Computed values

- Co2FeSi [Fm-3m]: DFT (PBEsol) a-axis lattice constant 5.549 Å; vs measured: a = 5.64 Å (Heusler)
- TaSi2 [I4/mmm], (001) surface, 12.2 Å film: revPBE (remark: doubtful: it includes the strain energy of another functional's geometry) surface energy 1.89 J/m^2
- Pd3PtGe4 [Pm]: DFT (PBE) (remark: doubtful: it includes the strain energy of another functional's geometry) E_f -0.44 eV/atom
- ordered Cd0.5Zn0.5Sn0.5Ge0.5O3 [R3]: DFT (PBE) static dielectric constant κ 20.4
- TaSnTe4 [P2/m], ultrathin sheet, layer count 1: DFT (PBEsol) E_vac − EF 5.04 eV
- ordered Mg0.5Zn0.5Sn0.5Ge0.5O3 [R3]: MACE-MPA-0 (machine-learned potential) elastic constant C44 51.62 GPa, maximum phonon frequency at Γ (simulation cell) 616.9 cm⁻¹, E_mix (ref. MgZnGe2O6 and MgZnSn2O6, both R3) 19.32 meV atom⁻¹, Poisson's ratio (Voigt–Reuss–Hill average) 0.306, longitudinal acoustic velocity (polycrystalline average) 6.571 km/s, transverse sound velocity vt of the polycrystalline aggregate 3.473 km/s
- PtTe [R-3m], neutral Te vacancy, supercell of 28 atoms: r²SCAN+rVV10 avg. 1NN radial relaxation around the defect (+ outward, − inward) -0.005 Å, maximum host-atom displacement Δr_max 0.257 Å
- Ga3Sc2AlP3N3 [Cm]: HSEsol calculated energy gap 2.20 eV
- ZnGePAs [R3m]: DFT (PBE) a-axis lattice constant 3.992 Å, cell parameter along the c axis 19.35 Å, crystal density 4.550 g/cm^3, average nearest-neighbor distance 2.408 Å, shortest interatomic contact 2.400 Å
- In2AlAsSb2(11-20) slab [P3m1], film 6.7 angstroms in thickness: DFT (PBE) IP 4.81 eV
- 1T-SnS2, Sb incorporated on the Sn sublattice, on 1 of 9 sublattice sites: DFT-LDA (remark: doubtful) total spin magnetic moment of the cell 0.151 μB, largest atomic spin magnetic moment 0.018 μB
- SnSSe [C2/m], ultrathin sheet, 3-layer: optB86b-vdW calculated smallest direct gap 0.803 eV
- ThSi2-type BaGe2 [I4_1/amd]: DFT (PBEsol) calculated energy gap 0.00 eV; vs measured: BaGe2 (orthorhombic, Pnma): band gap = 1.0 eV
- YSc2In2N5 [R3m], neutral Sc-on-In antisite defect (site 1 of 2), 30-atom simulation cell, with respect to the elemental phases: DFT (PBEsol) E_f -4.14 eV
- B2 AuZn(110) slab, film 11.2 angstroms in thickness: DFT (PBEsol) average DOS within approximately ±0.2 eV of the Fermi level 0.263 states/eV per atom
- Ga3As2Sb(100) slab [Imm2], film 8.2 angstroms in thickness: optB88-vdW IP 4.81 eV